compound	symmetry	case	method	remark	highest stable defect charge state [e]	lowest stable defect charge state [e]
WO3	P21/c	interstitial H	DD-RSH-CAM	a lower state may be missing; this method missed its lab check	1	0.00
argutite (GeO₂)	-	Sb dopant on a Ge site	HSE06	a further charge may be stable; this method missed its lab check	1	0.00
ferroelectric SrBi₂Ta₂O₉	-	Sn dopant on a Bi site	DD-RSH-CAM	this method missed its lab check	1	-1
zincblende AlSb	-	C dopant on a Sb site	r2SCAN+rVV10 with HSE06 band edges	this method missed its lab check	0.00	-1